Relaxed structures from a DFT study of these cases:
- O on C's site with added H near the interface of nitrided SiO2 on the polar faces of 4H-SiC
- O on C's site near the interface of nitrided SiO2 on the polar faces of 4H-SiC

They can include metastable forms and reference structures, such as a clean host or a free molecule. Learned potentials proposed many of the starting structures, and made any amorphous part.

A periodic cell (C82H4N13O63Si122, charge +3), relaxed in r2SCAN:
284
Lattice="11.0972 0 0 -0.4268 11.089 0 -0.4669 -0.38 26.8402" pbc="T T T"
C 7.985 0.717 0.531
C 2.022 2.075 0.709
C 6.328 6.524 0.745
C 3.27 7.282 0.666
C 0.218 7.949 0.671
C 10.124 2.955 0.787
N 5.004 1.394 0.919
C 1.209 5.067 0.857
N 8.383 8.802 0.89
N 5.406 9.587 0.863
N 2.452 10.274 0.943
N 10.543 10.987 0.898
N 7.091 3.625 0.967
N 4.187 4.295 0.972
N 9.245 5.843 1.009
Si 7.107 10.034 1.232
Si 1.575 0.351 1.345
Si 9.72 1.157 1.287
Si 6.682 1.917 1.33
Si 3.751 2.599 1.346
Si 5.031 7.889 1.273
Si 1.996 8.597 1.332
Si 10.046 9.32 1.29
Si 4.143 10.785 1.349
Si 0.758 3.34 1.411
Si 8.773 4.147 1.416
Si 5.834 4.783 1.429
Si 2.937 5.51 1.422
Si 8.053 7.098 1.4
Si -0.16 6.251 1.462
C 1.582 0.392 3.244
C 9.687 1.145 3.201
C 6.714 1.87 3.231
C 4.99 7.783 3.184
C 2.001 8.505 3.217
C 10.133 9.247 3.206
C 7.133 10.04 3.174
C 4.147 10.749 3.243
C 3.714 2.604 3.251
C 0.746 3.348 3.285
C 8.832 4.101 3.29
C 5.855 4.839 3.298
C 2.881 5.574 3.292
C -0.119 6.299 3.314
C 7.976 7.069 3.277
Si 8.835 10.508 3.834
Si 6.281 0.16 3.866
Si 3.289 0.888 3.882
Si 0.297 1.624 3.872
Si 8.406 2.37 3.877
Si 5.426 3.101 3.889
Si 2.452 3.839 3.906
Si 10.546 4.572 3.915
Si 7.555 5.339 3.914
Si 4.581 6.073 3.898
Si 1.591 6.795 3.903
Si 9.691 7.55 3.902
Si 6.701 8.316 3.855
Si 3.715 9.03 3.862
Si 0.721 9.764 3.868
C 8.845 10.487 5.744
C 6.289 0.149 5.767
C 3.298 0.884 5.777
C 0.304 1.62 5.765
C 8.42 2.361 5.773
C 5.439 3.102 5.78
C 2.453 3.845 5.793
C 10.554 4.581 5.798
C 7.562 5.333 5.796
C 4.584 6.073 5.788
C 1.593 6.802 5.795
C 9.692 7.545 5.79
C 6.697 8.29 5.766
C 3.718 9.015 5.766
C 0.734 9.744 5.767
Si 1.589 0.386 6.38
Si 9.699 1.119 6.384
Si 6.718 1.868 6.405
Si 3.737 2.61 6.403
Si 0.744 3.345 6.401
Si 8.842 4.093 6.402
Si 5.859 4.829 6.415
Si 2.884 5.571 6.414
Si -0.119 6.31 6.411
Si 7.985 7.052 6.414
Si 5 7.787 6.415
Si 2.017 8.52 6.416
Si 10.126 9.262 6.407
Si 7.137 10.004 6.397
Si 4.157 10.741 6.394
C 1.587 0.384 8.257
C 9.698 1.111 8.264
C 6.719 1.874 8.294
C 3.741 2.617 8.283
C 0.741 3.35 8.284
C 8.836 4.101 8.276
C 5.854 4.83 8.304
C 2.883 5.575 8.299
C -0.123 6.322 8.294
C 7.989 7.051 8.308
C 4.996 7.785 8.311
C 2.016 8.53 8.32
C 10.13 9.266 8.307
C 7.138 10.001 8.292
C 4.16 10.744 8.284
Si -0.106 -0.098 8.928
Si 7.996 0.633 8.928
Si 5.014 1.378 8.925
Si 2.044 2.092 8.878
Si 10.101 2.844 8.863
Si 7.142 3.601 8.932
Si 1.174 5.102 8.899
Si 9.282 5.812 8.941
Si 6.284 6.549 8.941
Si 8.421 8.774 8.938
Si 5.433 9.503 8.935
Si 2.451 10.272 8.908
Si 4.155 4.337 8.95
Si 3.293 7.289 8.96
Si 0.307 8.031 8.956
C 2.055 2.08 10.74
C 10.089 2.836 10.711
C -0.097 -0.095 10.836
C 7.997 0.633 10.825
C 5.013 1.381 10.818
C 7.147 3.606 10.824
C 1.172 5.105 10.762
C 9.294 5.81 10.847
C 6.283 6.546 10.834
C 8.427 8.777 10.832
C 5.426 9.489 10.834
C 2.452 10.292 10.793
C 4.15 4.34 10.858
C 3.268 7.291 10.901
C 0.311 8.032 10.897
Si 0.728 3.335 11.154
Si 9.712 1.145 11.44
Si 6.714 1.883 11.443
Si 8.869 4.067 11.444
Si 7.997 7.046 11.448
Si 2.014 8.598 11.377
Si 4.167 10.751 11.441
Si 1.596 0.417 11.49
Si 3.716 2.603 11.46
Si 5.868 4.824 11.484
Si 2.834 5.53 11.527
Si -0.095 6.269 11.529
Si 4.998 7.754 11.48
Si 10.12 9.286 11.48
Si 7.13 10.001 11.457
C 0.732 3.285 12.877
O 2.083 9.025 13.082
C 9.727 1.144 13.335
C 6.696 1.878 13.307
C 7.998 7.042 13.309
C 7.122 9.989 13.341
C 4.174 10.723 13.342
C 3.712 2.563 13.36
C 8.892 4.024 13.359
C 5.904 4.82 13.389
C 4.929 7.705 13.384
C 10.148 9.273 13.386
C 1.597 0.421 13.511
C 2.842 5.374 13.453
C -0.126 6.187 13.484
Si 0.342 1.813 13.914
Si 8.406 2.337 13.938
Si 2.225 3.634 13.887
Si -0.401 4.32 13.907
Si 7.652 5.311 13.94
Si 3.737 9.028 13.885
Si 6.286 0.165 13.959
Si 3.355 0.872 14.024
Si 5.431 3.115 14.006
Si 9.688 7.536 13.994
Si 6.691 8.25 13.979
Si 8.813 10.531 13.962
Si 4.544 5.926 14.074
Si 0.704 9.786 14.07
H 2.014 7.629 14.188
Si 1.526 6.324 14.359
C 0.731 3.259 15.204
O 3.388 8.812 15.436
H 6.668 8.24 15.457
O 3.657 0.942 15.637
O 8.405 2.172 15.569
O 7.903 5.422 15.552
O 8.561 10.718 15.586
N 6.314 0.403 15.693
O 4.567 5.684 15.708
N 9.49 7.706 15.692
N 0.777 9.198 15.712
N 5.374 3.1 15.755
N 1.622 6.463 16.081
Si 7.938 0.74 16.217
Si 5.07 1.459 16.315
H 0.719 3.228 16.293
Si 2.127 8.174 16.269
Si 8.921 6.274 16.483
Si -0.595 8.675 16.704
Si 5.002 4.489 16.761
O 10.243 5.348 16.811
Si 0.516 6.083 17.345
O 0.021 7.592 17.748
O 7.921 0.861 17.786
O 3.883 3.909 17.817
O 6.099 5.158 17.753
O 8.146 6.801 17.763
O 2.627 8.31 17.775
O 9.895 9.704 17.774
O 4.915 1.517 17.92
Si 6.818 6.359 18.57
O 5.874 7.667 18.707
Si 3.968 2.572 18.756
O 1.061 5.518 18.758
O 0.194 0.694 18.902
O 2.496 1.941 18.921
O 1.953 10.356 19.188
Si 10.004 10.437 19.22
Si 7.604 0.335 19.28
Si 2.426 8.812 19.297
O 5.96 10.348 19.295
Si 1.693 0.701 19.534
Si 5.471 8.853 19.742
O 8.516 10.666 19.724
O 7.399 5.848 19.979
O 3.88 8.819 19.987
Si 0.635 6.357 20.114
O 1.412 7.799 20.069
O 7.448 1.677 20.157
O 4.58 2.8 20.221
O 10.095 6.259 20.181
O -0.387 9.777 20.561
O 8.9 3.893 20.839
Si 8.768 5.52 20.783
O 6.176 8.479 21.14
O 1.508 0.771 21.155
Si 7.912 2.7 21.335
O 1.164 5.644 21.461
Si 5.102 2.621 21.738
Si 0.218 10.639 21.822
O 6.531 3.375 21.876
O 5.397 1.078 22.158
O 7.583 10.448 22.153
O 8.568 6.085 22.275
O 8.647 1.859 22.516
Si 6.591 9.227 22.492
O 10.531 0.071 22.736
O 3.978 3.157 22.76
O 1.229 9.863 22.832
Si 8.976 0.343 22.984
Si 1.293 5.787 23.048
O 5.305 9.816 23.271
O 7.333 8.176 23.428
Si 5.256 0.241 23.533
Si 7.718 6.627 23.507
O 2.369 6.923 23.459
O 1.816 4.387 23.63
O 6.385 5.72 23.686
O -0.092 6.176 23.772
O 3.697 0.212 23.887
Si 3.187 3.668 24.057
Si 2.01 10.352 24.168
O 8.633 0.029 24.561
O 6.124 0.881 24.774
O 4.193 4.689 24.822
Si 5.29 5.865 24.841
O 8.618 6.583 24.844
O 4.587 7.33 24.776
Si 2.993 7.548 24.791
O 2.544 9.063 24.978
O 1.481 0.132 25.139
O 2.668 2.524 25.083
Si 10.101 6.071 25.094
O -0.052 2.19 25.201
O 8.257 2.389 25.347
Si 7.595 0.882 25.476
O 9.965 4.497 25.475
Si 1.42 1.662 25.662
Si 9.726 2.928 25.799
O 2.508 6.702 26.134
O -0.285 7.185 26.13
O 6.141 5.87 26.223
H 0.788 4.69 26.607

A periodic cell (C82H4N13O63Si122, charge -1), relaxed in r2SCAN:
284
Lattice="11.0972 0 0 -0.4268 11.089 0 -0.4669 -0.38 26.8402" pbc="T T T"
C 7.987 0.703 0.539
C 2.025 2.062 0.713
C 3.283 7.289 0.707
C 0.203 7.952 0.699
C 10.128 2.941 0.797
C 6.34 6.515 0.762
N 5.004 1.379 0.921
C 1.213 5.061 0.864
N 8.376 8.786 0.886
N 5.405 9.566 0.864
N 2.447 10.25 0.941
N 10.543 10.971 0.897
N 7.094 3.611 0.97
N 4.192 4.286 0.972
N 9.25 5.827 1.006
Si 9.729 1.136 1.31
Si 5.027 7.853 1.285
Si 1.991 8.553 1.341
Si 10.044 9.291 1.307
Si 7.104 10.007 1.255
Si 1.576 0.326 1.364
Si 6.68 1.904 1.351
Si 3.757 2.59 1.366
Si 0.762 3.335 1.43
Si 8.776 4.138 1.436
Si 5.841 4.777 1.443
Si 2.942 5.514 1.433
Si 8.049 7.077 1.41
Si 4.138 10.759 1.362
Si -0.159 6.251 1.474
C 1.578 0.38 3.249
C 9.685 1.135 3.21
C 6.711 1.857 3.237
C 4.994 7.771 3.196
C 1.991 8.498 3.232
C 10.126 9.24 3.214
C 7.131 10.028 3.179
C 4.142 10.733 3.244
C 3.712 2.592 3.257
C 0.746 3.335 3.293
C 8.833 4.089 3.298
C 5.855 4.827 3.304
C 2.881 5.562 3.296
C -0.119 6.287 3.32
C 7.982 7.056 3.28
Si 8.838 10.49 3.849
Si 6.279 0.139 3.873
Si 3.288 0.871 3.893
Si 0.301 1.607 3.89
Si 8.409 2.354 3.891
Si 5.425 3.087 3.902
Si 2.453 3.828 3.922
Si 10.548 4.561 3.932
Si 7.558 5.326 3.927
Si 4.581 6.061 3.91
Si 1.591 6.785 3.914
Si 9.692 7.538 3.912
Si 6.7 8.297 3.861
Si 3.712 9.005 3.862
Si 0.723 9.742 3.879
C 6.282 0.135 5.763
C 3.294 0.873 5.782
C 0.303 1.611 5.778
C 8.417 2.351 5.777
C 5.431 3.088 5.786
C 2.448 3.832 5.803
C 10.552 4.568 5.806
C 7.559 5.32 5.802
C 4.576 6.059 5.792
C 1.59 6.788 5.798
C 9.694 7.535 5.794
C 6.696 8.28 5.764
C 3.716 9.001 5.761
C 0.732 9.74 5.772
C 8.841 10.484 5.751
Si 1.586 0.378 6.403
Si 9.694 1.116 6.402
Si 6.713 1.855 6.408
Si 3.727 2.597 6.424
Si 0.737 3.336 6.428
Si 8.838 4.08 6.419
Si 5.85 4.82 6.421
Si 2.872 5.559 6.431
Si -0.122 6.3 6.425
Si 7.98 7.047 6.416
Si 4.994 7.779 6.416
Si 2.014 8.511 6.412
Si 10.121 9.259 6.408
Si 7.133 9.999 6.4
Si 4.151 10.727 6.397
C 1.593 0.377 8.281
C 9.7 1.115 8.277
C 6.716 1.853 8.281
C 3.73 2.598 8.301
C 0.737 3.339 8.303
C 8.833 4.084 8.284
C 5.842 4.817 8.294
C 2.868 5.555 8.311
C -0.122 6.306 8.301
C 7.982 7.044 8.296
C 4.992 7.769 8.306
C 2.018 8.512 8.302
C 10.125 9.264 8.293
C 7.137 9.995 8.287
C 4.157 10.723 8.28
Si -0.111 -0.099 8.931
Si 8 0.632 8.935
Si 5.014 1.361 8.925
Si 2.024 2.097 8.934
Si 10.108 2.847 8.915
Si 7.123 3.585 8.926
Si 1.159 5.076 8.947
Si 9.266 5.806 8.938
Si 6.277 6.534 8.936
Si 0.304 8.032 8.933
Si 8.417 8.768 8.928
Si 5.433 9.489 8.93
Si 2.451 10.243 8.914
Si 4.144 4.324 8.965
Si 3.286 7.267 8.96
C -0.096 -0.092 10.823
C 8.014 0.631 10.827
C 5.024 1.345 10.803
C 2.026 2.091 10.807
C 10.095 2.854 10.767
C 7.116 3.587 10.78
C 1.147 5.091 10.822
C 9.273 5.822 10.813
C 6.277 6.527 10.821
C 0.31 8.056 10.839
C 8.425 8.776 10.813
C 5.437 9.466 10.821
C 2.465 10.235 10.804
C 4.135 4.322 10.862
C 3.268 7.255 10.889
Si 6.728 1.876 11.443
Si 0.695 3.35 11.382
Si 7.991 7.041 11.432
Si 2.012 8.53 11.377
Si 10.12 9.295 11.449
Si 7.141 9.998 11.442
Si 4.179 10.716 11.429
Si 1.615 0.373 11.466
Si 9.736 1.158 11.469
Si 3.741 2.572 11.451
Si 8.829 4.086 11.469
Si 5.86 4.8 11.485
Si -0.123 6.322 11.477
Si 5 7.726 11.464
Si 2.823 5.499 11.575
C 0.776 3.237 13.131
C 8.737 4.081 13.249
O 2.057 8.698 13.162
C 6.753 1.852 13.307
C 3.825 2.497 13.31
C -0.196 6.416 13.338
C 7.969 7.072 13.291
C 7.134 9.99 13.324
C 4.18 10.652 13.324
C 1.685 0.262 13.392
C 9.787 1.16 13.366
C 5.855 4.827 13.394
H 10.259 5.503 13.448
C 4.94 7.678 13.364
C 10.126 9.326 13.356
C 2.809 5.388 13.501
Si 3.728 8.95 13.842
Si 6.3 0.151 13.924
Si 0.512 1.642 13.948
Si 8.506 2.439 13.93
Si 7.635 5.309 13.888
Si 9.644 7.627 13.93
Si 6.679 8.255 13.947
Si 8.819 10.575 13.932
Si 3.383 0.824 13.982
Si 5.489 3.086 13.96
Si 2.373 3.49 13.97
Si 0.717 9.716 14.003
Si 4.501 5.915 14.062
Si 1.214 5.8 14.454
Si 0.037 3.853 14.897
C 1.452 2.541 15.351
H 6.648 8.26 15.428
O 3.361 8.694 15.384
O 7.873 5.474 15.528
O 3.712 0.824 15.604
O 8.378 2.202 15.571
O 8.57 10.727 15.572
N 6.332 0.374 15.677
N 5.366 3.07 15.739
O 4.558 5.68 15.72
N 9.499 7.752 15.663
N 0.771 9.265 15.69
N 1.522 6.59 16.01
Si 7.946 0.76 16.166
Si 2.084 8.22 16.249
Si 5.081 1.421 16.269
H 1.687 2.242 16.364
Si 8.859 6.351 16.447
Si 5.008 4.465 16.718
Si -0.611 8.75 16.657
O 10.133 5.492 17.035
Si 0.468 6.21 17.333
O 6.095 5.134 17.748
O 8.017 6.952 17.676
O 9.884 9.792 17.74
O 7.925 0.858 17.755
O 3.904 3.901 17.818
O 0.033 7.734 17.765
O 2.624 8.359 17.759
O 4.896 1.481 17.892
Si 6.773 6.381 18.515
Si 3.979 2.554 18.718
O 1.088 5.628 18.726
O 5.765 7.634 18.74
O 0.155 0.762 18.937
O 2.486 1.969 18.923
Si 7.592 0.336 19.23
O 1.901 10.396 19.162
Si 9.984 10.478 19.196
Si 2.396 8.858 19.269
O 5.954 10.34 19.27
Si 1.667 0.743 19.529
Si 5.427 8.866 19.734
O 8.495 10.676 19.721
O 7.422 5.88 19.909
O 3.838 8.9 19.992
O 7.425 1.673 20.127
Si 0.641 6.405 20.098
O 1.405 7.856 20.089
O 4.58 2.749 20.203
O 10.1 6.281 20.18
O -0.406 9.815 20.547
Si 8.763 5.528 20.734
O 8.884 3.894 20.788
O 6.129 8.5 21.138
O 1.505 0.796 21.158
Si 7.898 2.701 21.292
O 1.164 5.681 21.446
Si 5.099 2.603 21.719
O 6.52 3.378 21.842
Si 0.207 10.662 21.811
O 7.589 10.434 22.144
O 5.424 1.073 22.167
O 8.534 6.054 22.237
O 8.629 1.86 22.479
Si 6.588 9.222 22.488
O 10.52 0.095 22.729
O 3.971 3.135 22.741
O 1.216 9.88 22.818
Si 8.959 0.351 22.975
Si 1.275 5.793 23.042
O 5.326 9.821 23.296
O 7.337 8.149 23.389
Si 5.267 0.245 23.548
Si 7.705 6.594 23.486
O 2.343 6.925 23.469
O 1.812 4.377 23.577
O 6.364 5.704 23.669
O -0.118 6.148 23.761
O 3.699 0.215 23.857
Si 3.175 3.661 24.036
Si 2.012 10.353 24.157
O 8.611 0.029 24.544
O 4.582 7.325 24.723
O 6.122 0.889 24.788
O 4.181 4.682 24.786
Si 5.279 5.861 24.843
O 8.605 6.545 24.811
Si 2.985 7.533 24.811
O 2.562 9.066 24.943
O 1.487 0.134 25.122
O 2.65 2.521 25.058
Si 10.093 6.062 25.113
O -0.055 2.175 25.205
O 8.266 2.373 25.345
Si 7.595 0.872 25.506
O 9.96 4.476 25.462
Si 1.418 1.655 25.681
Si 9.728 2.916 25.823
O 2.51 6.706 26.13
O -0.312 7.156 26.128
O 6.124 5.852 26.212
H 0.789 4.689 26.614

A periodic cell (C82H4N13O63Si122, charge +3), relaxed in r2SCAN:
284
Lattice="11.0972 0 0 -0.4268 11.089 0 -0.4669 -0.38 26.8402" pbc="T T T"
C 7.989 0.708 0.545
C 2.027 2.065 0.72
C 3.29 7.293 0.7
C 0.212 7.957 0.694
C 10.132 2.946 0.798
C 6.347 6.521 0.757
N 5.008 1.384 0.926
C 1.218 5.065 0.868
N 8.379 8.793 0.889
N 5.409 9.573 0.868
N 2.453 10.257 0.947
N 10.546 10.978 0.901
N 7.098 3.614 0.974
N 4.196 4.291 0.977
N 9.255 5.832 1.011
Si 7.107 10.014 1.244
Si 9.732 1.142 1.301
Si 6.684 1.909 1.343
Si 5.032 7.859 1.272
Si 1.997 8.558 1.328
Si 10.049 9.296 1.29
Si 1.579 0.33 1.355
Si 3.76 2.595 1.354
Si 0.766 3.338 1.421
Si 8.78 4.142 1.424
Si 5.846 4.783 1.43
Si 2.948 5.52 1.423
Si 8.054 7.083 1.398
Si 4.142 10.764 1.353
Si -0.154 6.256 1.464
C 9.687 1.14 3.215
C 6.713 1.863 3.243
C 4.998 7.779 3.199
C 1.996 8.503 3.233
C 10.129 9.245 3.213
C 7.133 10.034 3.186
C 4.146 10.739 3.25
C 1.581 0.384 3.253
C 3.716 2.598 3.261
C 0.749 3.341 3.296
C 8.835 4.094 3.3
C 5.859 4.834 3.304
C 2.886 5.569 3.298
C -0.116 6.293 3.322
C 7.984 7.063 3.282
Si 6.703 8.304 3.848
Si 3.715 9.012 3.85
Si 8.841 10.493 3.834
Si 6.281 0.146 3.864
Si 3.291 0.876 3.878
Si 0.302 1.611 3.873
Si 8.411 2.359 3.878
Si 5.43 3.095 3.887
Si 2.457 3.835 3.903
Si 10.55 4.567 3.913
Si 7.56 5.335 3.911
Si 4.587 6.069 3.894
Si 1.595 6.792 3.897
Si 9.694 7.545 3.895
Si 0.725 9.745 3.862
C 6.282 0.144 5.779
C 3.295 0.88 5.786
C 0.303 1.615 5.778
C 8.416 2.357 5.784
C 5.436 3.099 5.788
C 2.451 3.841 5.801
C 10.552 4.575 5.806
C 7.561 5.33 5.804
C 4.583 6.069 5.795
C 1.591 6.797 5.802
C 9.692 7.542 5.795
C 6.699 8.288 5.772
C 3.716 9.01 5.773
C 0.731 9.743 5.774
C 8.841 10.486 5.755
Si 1.585 0.379 6.374
Si 9.693 1.116 6.375
Si 6.712 1.866 6.396
Si 3.733 2.607 6.392
Si 0.739 3.341 6.391
Si 8.836 4.09 6.391
Si 5.856 4.829 6.402
Si 2.88 5.569 6.397
Si -0.125 6.31 6.393
Si 7.982 7.055 6.399
Si 4.998 7.789 6.397
Si 2.012 8.52 6.395
Si 10.121 9.263 6.39
Si 7.133 10.004 6.386
Si 4.149 10.737 6.386
C 1.587 0.376 8.274
C 9.694 1.11 8.273
C 6.712 1.869 8.305
C 3.737 2.612 8.291
C 0.738 3.344 8.294
C 8.831 4.095 8.282
C 5.851 4.827 8.311
C 2.88 5.571 8.302
C -0.128 6.315 8.294
C 7.985 7.05 8.313
C 4.996 7.784 8.315
C 2.011 8.523 8.325
C 10.124 9.265 8.31
C 7.133 10 8.3
C 4.149 10.737 8.304
Si -0.115 -0.097 8.908
Si 7.99 0.635 8.915
Si 5.005 1.377 8.916
Si 2.039 2.09 8.864
Si 10.094 2.843 8.851
Si 7.134 3.599 8.918
Si 4.149 4.335 8.93
Si 1.166 5.097 8.874
Si 9.269 5.81 8.915
Si 6.278 6.549 8.924
Si 3.293 7.287 8.925
Si 0.296 8.028 8.919
Si 8.414 8.776 8.919
Si 5.429 9.504 8.922
Si 2.441 10.257 8.905
C 2.05 2.079 10.747
C 10.086 2.838 10.718
C -0.105 -0.095 10.839
C 7.991 0.637 10.831
C 4.999 1.377 10.832
C 7.137 3.604 10.832
C 1.166 5.104 10.759
C 9.28 5.808 10.842
C 6.28 6.547 10.838
C 8.42 8.78 10.836
C 5.422 9.491 10.843
C 4.143 4.341 10.865
C 3.275 7.287 10.894
C 0.295 8.025 10.891
C 2.437 10.257 10.85
Si 0.728 3.33 11.138
Si 1.999 8.541 11.342
Si 9.706 1.146 11.419
Si 6.707 1.88 11.432
Si 3.712 2.606 11.444
Si 8.861 4.065 11.42
Si 7.993 7.05 11.426
Si 10.114 9.286 11.445
Si 7.129 10.006 11.441
Si 4.163 10.742 11.431
Si 1.59 0.413 11.45
Si 5.865 4.827 11.469
Si 2.835 5.542 11.47
Si -0.111 6.267 11.463
Si 5.005 7.758 11.461
C 0.732 3.305 12.875
C 9.726 1.157 13.337
C 6.682 1.882 13.312
C 7.994 7.055 13.308
O 2.01 8.751 13.263
C 7.123 10.002 13.343
C 3.7 2.602 13.374
C 8.884 4.039 13.361
C 5.897 4.834 13.398
C 2.835 5.49 13.441
C 4.941 7.715 13.393
C 10.149 9.28 13.389
C 4.144 10.715 13.351
C 1.608 0.419 13.511
C -0.141 6.237 13.453
Si 0.335 1.822 13.895
Si 8.396 2.342 13.937
Si 2.214 3.66 13.893
Si 10.68 4.31 13.896
Si 7.646 5.324 13.928
Si 3.746 9.014 13.881
Si 6.279 0.167 13.958
Si 3.359 0.893 14.02
Si 5.434 3.128 14.007
Si 9.663 7.562 13.97
Si 6.698 8.268 13.973
Si 0.707 9.795 13.974
Si 8.806 10.553 13.959
Si 4.566 5.953 14.081
Si 1.453 6.255 14.29
C 0.729 3.291 15.211
O 3.373 8.788 15.435
O 7.916 5.445 15.545
H 6.682 8.248 15.455
O 3.644 0.937 15.646
O 8.4 2.172 15.573
O 8.571 10.721 15.594
N 6.306 0.402 15.698
O 4.522 5.684 15.715
N 9.526 7.742 15.685
N 5.371 3.105 15.761
N 0.789 9.407 15.835
N 1.555 6.663 15.948
Si 7.932 0.742 16.223
Si 5.07 1.466 16.32
H 0.714 3.27 16.301
Si 2.181 8.231 16.348
H 1.037 10.305 16.276
Si 8.912 6.305 16.47
Si 5.006 4.495 16.765
O 10.264 5.413 16.793
Si 10.397 8.719 16.771
Si 0.506 6.173 17.322
O 6.114 5.198 17.719
O 8.144 6.863 17.737
O 7.92 0.854 17.791
O 3.902 3.922 17.837
O 0.039 7.675 17.754
O 2.658 8.319 17.834
O 9.834 9.756 17.824
O 4.915 1.52 17.923
Si 6.824 6.388 18.564
O 1.123 5.603 18.691
O 5.872 7.687 18.72
Si 3.988 2.582 18.777
O 0.224 0.709 18.889
O 2.509 1.952 18.92
O 1.963 10.372 19.176
Si 7.593 0.377 19.304
O 5.975 10.361 19.314
Si 9.997 10.496 19.281
Si 2.445 8.839 19.374
Si 1.711 0.724 19.561
Si 5.499 8.868 19.782
O 8.522 10.754 19.778
O 7.436 5.845 19.936
O 3.901 8.846 20.033
O 7.425 1.734 20.143
O 10.126 6.229 20.133
Si 0.662 6.355 20.122
O 1.413 7.816 20.085
O 4.597 2.801 20.233
O -0.372 9.811 20.578
Si 8.786 5.528 20.784
O 8.906 3.903 20.855
O 1.518 0.789 21.168
O 6.218 8.476 21.154
Si 7.904 2.721 21.357
O 1.19 5.638 21.452
Si 5.107 2.627 21.767
O 6.527 3.403 21.887
Si 0.23 10.663 21.864
O 5.431 1.086 22.164
O 8.567 6.146 22.239
O 7.605 10.439 22.163
O 8.637 1.855 22.509
Si 6.611 9.225 22.526
O 10.534 0.101 22.745
O 3.958 3.14 22.756
O 1.248 9.873 22.834
Si 8.972 0.348 23.011
Si 1.293 5.785 23.064
O 5.309 9.821 23.258
Si 5.271 0.247 23.546
Si 7.723 6.619 23.518
O 2.354 6.932 23.461
O 7.343 8.174 23.459
O 1.82 4.378 23.616
O 6.394 5.709 23.667
O -0.111 6.15 23.75
O 3.706 0.226 23.862
Si 3.185 3.662 24.07
Si 2.037 10.351 24.186
O 8.63 0.02 24.572
O 4.6 7.319 24.714
O 6.137 0.876 24.782
O 4.21 4.674 24.801
Si 5.303 5.859 24.84
O 8.625 6.544 24.834
Si 3.005 7.529 24.808
O 2.591 9.064 24.961
O 1.497 0.127 25.137
O 2.665 2.517 25.084
Si 10.115 6.06 25.114
O -0.05 2.166 25.206
O 8.27 2.375 25.348
Si 7.601 0.874 25.512
O 9.982 4.476 25.467
Si 1.422 1.653 25.683
Si 9.736 2.917 25.817
O 2.527 6.697 26.127
O -0.286 7.153 26.13
O 6.147 5.86 26.213
H 0.795 4.691 26.617
